DFT results

orthorhombic Pb4O7Br [Imm2] (close pair) was studied in LDA (remark: doubtful: it includes the strain energy of another functional's geometry), where its energy change ΔE on forming the pair from isolated defects equals 0.983 eV. monoclinic Be2Cu4Sn2PS7 [Cm] (far pair) was studied in HSE06 (remark: doubtful: it includes the strain energy of another functional's geometry), where its energy change ΔE on forming the pair from isolated defects equals -0.081 eV. orthorhombic Hf7TiIr4 [Imma] (middle pair) was studied in PBEsol (remark: doubtful: the cells may differ in a second way, such as a distortion that only some of them made, so their differences needn't come from the stated change), where its energy change ΔE on forming the pair from isolated defects equals -0.066 eV. Within PBEsol, Ir8Al7Co [Fd-3m] (far pair) (remark: doubtful) is found to have an energy change ΔE on forming the pair from isolated defects of 0.091 eV. triclinic Y9ZrIn6 [P1] (middle pair) was studied in PET-OMat-S (machine-learned potential), where its energy change ΔE on forming the pair from isolated defects equals 0.608 eV. Within TM, orthorhombic Ni7SiAl8 [Cmmm] (middle pair) (remark: doubtful: it includes the strain energy of another functional's geometry) is found to have an energy change ΔE on forming the pair from isolated defects of 0.328 eV. Within r²SCAN+SOC, Zn2Pt19Ag15 [Cm] (far pair) (remark: doubtful: it includes the strain energy of another functional's geometry) is found to have an energy change ΔE on forming the pair from isolated defects of -0.186 eV. triclinic Ag4Zn2Sn2S2Te5I [P1] (close pair) was studied in PBEsol (remark: doubtful), where its energy change ΔE on forming the pair from isolated defects equals -0.349 eV. Pt6NbAl8 [Cm] (middle pair) was studied in HSE03 (remark: doubtful: it includes the strain energy of another functional's geometry), where its energy change ΔE on forming the pair from isolated defects equals -0.818 eV. monoclinic GaPb7S4Te4 [Cm] (close pair) was studied in GAM (remark: doubtful: it includes the strain energy of another functional's geometry), where its energy change ΔE on forming the pair from isolated defects equals -0.159 eV. Pt7SbS8 [P1] (middle pair) was studied in GFN1-xTB (tight binding), where its energy change ΔE on forming the pair from isolated defects equals 0.157 eV. trigonal Sc4Cu4PO7 [P-3m1] (far pair) was studied in SevenNet-l3i5 (machine-learned potential), where its energy change ΔE on forming the pair from isolated defects equals 0.480 eV. Within HSE06, monoclinic Y4Zn2Ge2AsN7 [Cm] (close pair) (remark: doubtful: the reference from which the result counts may be unsound) is found to have an energy change ΔE on forming the pair from isolated defects of 4.131 eV. Within PBEsol, triclinic Ag3CdBi8S15 [P1] (close pair) is found to have an energy change ΔE on forming the pair from isolated defects of 0.105 eV. monoclinic YSb7 [Pm] (far pair) was studied in PET-MAD-S 1.6 (machine-learned potential), where its energy change ΔE on forming the pair from isolated defects equals -0.162 eV. Within r2SCAN, Ga4B4P5TeSb2 [P1] (far pair) (remark: doubtful: the reference from which the result counts may be unsound) is found to have an energy change ΔE on forming the pair from isolated defects of 0.051 eV. triclinic Au8CdCu5Zn2 [P-1] (middle pair) was studied in HSE06 (remark: doubtful: it includes the strain energy of another functional's geometry), where its energy change ΔE on forming the pair from isolated defects equals -0.102 eV. Within HSE06, monoclinic Pt8GaCu7 [P2/m] (far pair) (remark: doubtful: it includes the strain energy of another functional's geometry) is found to have an energy change ΔE on forming the pair from isolated defects of 0.020 eV. In4Al7GeP12 [P1] (far pair) was studied in r2SCAN (remark: doubtful: the reference from which the result counts may be unsound), where its energy change ΔE on forming the pair from isolated defects equals -0.216 eV. Within mBEEF, monoclinic NaMg7C12 [C2/m] (close pair) (remark: doubtful: it includes the strain energy of another functional's geometry) is found to have an energy change ΔE on forming the pair from isolated defects of -0.186 eV. monoclinic Hg3Zn12S3As2Se10 [Cm] (close pair) was studied in r2SCAN (remark: doubtful), where its energy change ΔE on forming the pair from isolated defects equals -0.224 eV. Al2In13Ga9Se24 [P31m] (close pair) was studied in HSE06+D3(BJ) (remark: doubtful: it includes the strain energy of another functional's geometry), where its energy change ΔE on forming the pair from isolated defects equals 0.178 eV. Within PBEsol, triclinic NiSb7Te6 [P1] (middle pair) (remark: doubtful) is found to have an energy change ΔE on forming the pair from isolated defects of -0.436 eV. Ti8AlS9 [Cc] (middle pair) was studied in r²SCAN+D3(BJ) (remark: doubtful: the cell, or its vacuum, may be too small for this result), where its energy change ΔE on forming the pair from isolated defects equals 0.082 eV. WV2O5N [Cmm2] (close pair) was studied in BLYP (remark: doubtful: it includes the strain energy of another functional's geometry), where its energy change ΔE on forming the pair from isolated defects equals 0.157 eV. Within rMS-RPBEl, Mg9AlPd4Cu2 [P1] (far pair) (remark: doubtful: it includes the strain energy of another functional's geometry) is found to have an energy change ΔE on forming the pair from isolated defects of 0.102 eV. triclinic GaSn7Si6Ge10 [P1] (close pair) was studied in LDA (remark: doubtful: it includes the strain energy of another functional's geometry), where its energy change ΔE on forming the pair from isolated defects equals 0.225 eV. orthorhombic Sr4Pd6Cu2SnSb7 [Imm2] (far pair) was studied in PBEsol (remark: doubtful: the cells may differ in a second way, such as a distortion that only some of them made, so their differences needn't come from the stated change), where its energy change ΔE on forming the pair from isolated defects equals -0.057 eV. Mg7PdC4 [Immm] (close pair) was studied in r2SCAN, where its energy change ΔE on forming the pair from isolated defects equals -0.460 eV. triclinic Ge8Ru2AsP7 [P1] (middle pair) was studied in PBEsol (remark: doubtful: the reference from which the result counts may be unsound), where its energy change ΔE on forming the pair from isolated defects equals 0.048 eV. Within HSE12s, monoclinic Hf7PdN8 [Cm] (close pair) (remark: doubtful: it includes the strain energy of another functional's geometry) is found to have an energy change ΔE on forming the pair from isolated defects of -0.546 eV. Within r²SCAN+D3(BJ)-ATM, monoclinic Cd4Zn4SeO7 [Cm] (close pair) (remark: doubtful: it includes the strain energy of another functional's geometry) is found to have an energy change ΔE on forming the pair from isolated defects of -0.822 eV.